First-principles data

SiH₂F₂ adsorbate on the silicon-terminated (112) face of tetragonal-phase MoSi₂
functional: rev-vdW-DF2
adsorption zero-point energy difference, adsorbed minus free state: 0.01 eV
adsorbate net charge from Bader charge analysis: -0.05 e
adsorption-induced work function shift Δφ for a surface area of 1.24 nm² per adsorbate: 0.28 eV
top harmonic vibrational frequency of the adsorbed species: 2210 cm-1

adsorbed SiClF₃ on Si-terminated TaSi₂(10-12)
functional: rev-vdW-DF2
adsorption zero-point energy difference, adsorbed minus free state: 0.02 eV
adsorbate net charge from Bader charge analysis: -0.05 e
adsorption-induced work function shift Δφ for a surface area of 1.53 nm² per adsorbate: -0.02 eV
top harmonic vibrational frequency of the adsorbed species: 960 cm-1